DFT results

Within EAM (force field), Pd2ZrMg (P6_3/mmc, hexagonal) (remark: doubtful: it relaxed to a cell whose proportions differ from the given one's by over 8%) is found to have a lowest optical phonon at the zone centre (negative if imaginary) of 56.96 cm⁻¹. CuAg5Ni4 (P4/mmm, tetragonal) was studied in EAM (force field), where its lowest optical phonon at the zone centre (negative if imaginary) equals 42.21 cm⁻¹.